MgCdSn2O6 (space group R3) was studied in DFT-PBEsol, where its mean atomic volume equals 12 Å³ per atom.
Ti7CN6 (space group R-3m) was studied in SevenNet-l3i5 (machine-learned potential), where its C44 equals 160.9 GPa and its Poisson's ratio from the Hill-averaged bulk and shear moduli equals 0.278.
A (010) slab of PtNiGeSi (space group P2_1/m) (t_film = 3.5 Å) was studied in DFT-PBEsol, where its density of states N(E) averaged over approximately EF ± 0.2 eV equals 0.400 states/eV per atom.
Within DFT (LDA), a freestanding sheet of BN (boron nitride) (space group Fmm2) (3-layer stack) is found to have a direction-averaged hole mass mh (harmonic mean) of 0.675 m_e.
VSnS3Se (space group P21/m) was studied in DFT (LDA) (remark: doubtful: it includes the strain energy of another functional's geometry), where its E_form equals -0.6 eV/atom.
InGa2As3 (space group Imm2) was studied in HSE06@PBE, where its calculated Eg (direct) equals 1.013 eV.
Within DFT-PBEsol, Ti2Mo2CN (space group I-4m2) is found to have a cell parameter a of 4.200 Å and a c-axis length of 8.419 Å.
Within GLLB-SC, Ba5Sr3Zn4S12 (space group Pm) is found to have a direction-averaged hole mass mh (harmonic mean) of 0.886 m_e.
4H-BaSrMn2O6 was studied in DFT-PBE (remark: not the ground state; doubtful: the cell and its end members may not have kept one structure), where its SrMnO3–BaMnO3 mixing energy (P63/mmc endmembers as reference) equals 21.84 meV atom⁻¹.
The (11-20) surface of K2HCl (space group R-3m) (6.4 Å film) was studied in DFT (r2SCAN), where its E_vac − E_VBM equals 4.0 eV.
A (010) slab of ScVB2 (space group P2_1/m) (t_film = 7.6 Å) was studied in DFT-PBEsol, where its density of states N(E) averaged over approximately EF ± 0.2 eV equals 0.736 states/eV per atom.
Within DFT-PBE, an oxygen-for-nitrogen substitution (O_N) (next to 4 Hf and 2 Zr) in HfZrN2 (space group Pmma) (substituted fraction x = 1/16) (remark: doubtful: it includes the strain energy of another functional's geometry) is found to have a ΔE_sub of -1.5 eV.
A (111) slab of L12 Ag3In (t_film = 7.2 Å) was studied in DFT-PBEsol, where its work function Φ equals 4.5 eV.
Within PET-OMat-S (machine-learned potential), a (010) slab of In3Sn (space group Cm) (t_film = 11.0 Å) is found to have a surface energy σ of 0.2 J/m².
The (101) surface of WGe2 (space group I4/mmm) (9.3 Å film) was studied in DFT (LDA), where its calculated band gap Eg equals 0.0 eV.
Within DFT-PBE, a (100) film of Pt2Ni3 (about 8 Å thick ({211} on the underlying cubic axes), with Pd for the outermost Pt) is found to have a net magnetization of 0.6 μB/atom.
GaB3As4 (space group P-43m) was studied in DFT-PBEsol, where its direction-averaged hole mass mh (harmonic mean) equals 0.202 m_e.
A (010) slab of Sb2STe2 (space group C2/m) (t_film = 4.1 Å) was studied in DFT-PBE (remark: doubtful: the cells may differ in a second way, such as a distortion that only some of them made, so their differences needn't come from the stated change), where its CBM depth below vacuum equals 3.7 eV.
Within DFT-PBE, L12 Pd3Pt is found to have a mean atomic volume of 15 Å³ per atom.
Within DFT (LDA), a carbon-for-nitrogen substitution (C_N) in Zr2AlN MAX phase (substituted fraction x = 1/8) is found to have a density of states N(E) averaged over approximately EF ± 0.4 eV of 0.377 states/eV per atom.
Within r²SCAN+rVV10, Sn2Ge3Si7 (space group P3m1) is found to have a density of states N(E) averaged over approximately EF ± 0.4 eV of 0.092 states/eV per atom.
Within DFT-PBEsol, Si3Ge5 (space group P1) is found to have a mean atomic volume of 20 Å³ per atom.
Within vdW-DF2, a freestanding sheet of BiCrS2Br2 (space group Pmm2) (2-layer stack) is found to have a spin polarisation near the Fermi level of 99.91 % and a largest on-site spin moment of 3.169 Bohr magnetons.
Ti2NbCo4Al5 (space group Pm) was studied in DFT-PBEsol, where its E_form equals -0.3 eV/atom.
A neutral vacant selenium site (Va_Se) in a sheet of HfSSe (36-site supercell, all Δμ = 0 relative to the elemental phases) was studied in AM05 (remark: doubtful: it includes the strain energy of another functional's geometry), where its formation energy E_f equals 3.1 eV.
A (001) slab of pyrite-type magnesium difluoride (t_film = 7.5 Å) was studied in DFT-PBEsol (remark: doubtful: it includes the strain energy of another functional's geometry), where its surface energy σ equals 0.8 J/m².
An antimony-for-selenium substitution (Sb_Se) in 1T-hafnium(IV) selenide (substituted fraction x = 1/18) was studied in HSE03, where its net spin magnetisation per cell equals 1 Bohr magnetons and its largest on-site spin moment equals 0.264 Bohr magnetons.
A (11-20) slab of TaSiC2 (space group P6_3mc) (t_film = 6.4 Å) was studied in RPBE, where its density of states N(E) averaged over approximately EF ± 0.2 eV equals 0.248 states/eV per atom.
FeNiHfTiO6 (space group R3) was studied in DFT-PBEsol, where its mass per unit volume equals 6.844 g/cm³, its mean distance to the closest neighbouring atom equals 1.964 Å, its cell parameter a equals 5.162 Å, its c-axis length equals 13.78 Å, its average distance between Ti and its 6 nearest neighbours equals 1.993 Å and its average distance between Hf and its 6 nearest neighbours equals 2.079 Å.
Within DFT-PBE, a (10-10) film of TaW2 (about 8 Å thick ({211} on the underlying cubic axes), with Re for the outermost W) is found to have a density of states N(E) averaged over approximately EF ± 0.2 eV of 0.871 states/eV per atom.
Within DFT-PBEsol, In2SbBi (space group P21/m) is found to have a mean atomic volume of 28 Å³ per atom.
Within DFT (r2SCAN), a (111) slab of Cu3Au-type HfRh3 (t_film = 6.8 Å) is found to have a density of states N(E) averaged over approximately EF ± 0.2 eV of 1.043 states/eV per atom.